First-principles data

Q: What does DFT (r2SCAN) give for Zr2NbPt9 (P4/mmm)?
A: The magnetic moment is 0.03 μB/atom.

Task: estimate the hybrid DFT (HSE06) result for monoclinic SrPbCN2Cl2 (Cm).
Answer: computed least direct gap 4.02 eV, computed band gap with spin-orbit coupling 3.48 eV and computed least direct gap with spin-orbit coupling 3.53 eV

Task: estimate the DFT (r2SCAN) result for rhombohedral CuNi2Sc4 (R-3m).
Answer: mean interband ε2 from 800 to 2500 nm 35

Q: What does DFT (r2SCAN) give for tetragonal AuCuTi (I4mm)?
A: The unscreened plasma energy of free electrons is 2.55 eV, the least unscreened plasma energy over polarisations is 1.67 eV, the lowest plasmon is 11.90 eV, the sunlight absorbed by an opaque piece is 48 %, the daylight through a 10 nm film is 26 % and the width of hyperbolic range is 0.02 eV.

Q: What does DFT (r2SCAN) give for monoclinic Mg7La4Si6 (C2/m)?
A: The states at the Fermi level per eV per atom of its element (La 5d) is 0.87, the states at the Fermi level per eV per atom of its element (La 4f) is 0.071 and the states at the Fermi level per eV per atom of its element (Si 3p) is 0.18.

Task: estimate the DFT (r2SCAN) result for La12Pd5In (Immm).
Answer: electrons per atom (filled shells, In 5s) 1.2, band centre from the Fermi level (filled shells, In 5s) -5.36 eV, electrons per atom (filled shells, In 5p) 2.3 and band centre from the Fermi level (filled shells, In 5p) -1.28 eV

Q: What does DFT (r2SCAN) give for cubic PdNiV6 (Pm-3)?
A: The wavelength (dip in reflectance) is 390 nm and the reflectance (dip in reflectance) is 55 %.

Task: estimate the r2SCAN+SOC result for cubic BiFe6Y12 (Im-3).
Answer: orbital moments (spins along a, Y) -0.003 μB and orbital moments (spins along a, Fe) 0.041 μB

Q: What does hybrid DFT (HSE06) give for NaCuMgF6 (P312)?
A: The computed least direct gap is 4.28 eV.

Q: What does DFT (r2SCAN) give for tetragonal Ga3Pt4Sr2Ge (P-4m2)?
A: The states at the Fermi level per eV per atom of its element (Sr 4d) is 0.38, the states at the Fermi level per eV per atom of its element (Pt 5d) is 0.33, the states at the Fermi level per eV per atom of its element (Ga 4s) is 0.081, the states at the Fermi level per eV per atom of its element (Ga 4p) is 0.39, the states at the Fermi level per eV per atom of its element (Ge 4s) is 0.032 and the states at the Fermi level per eV per atom of its element (Ge 4p) is 0.58.

Q: What does r2SCAN+rVV10 give for rhombohedral Ag3SbTe3 (R-3)?
A: The electron density of states mass is 0.89 m_e, the effective density of conduction states at 300 K is 2.1e+19 per cm³, the distance to the next conduction band is 0.25 eV, the hole mass is 0.39 m_e, the hole density of states mass is 1.4 m_e and the effective density of valence states at 300 K is 4e+19 per cm³.

Q: What does r2SCAN+rVV10 give for monoclinic BiCeBr6 (C2/m)?
A: The sizes of spin moments (with spin-orbit coupling, Ce) is 1.00 μB.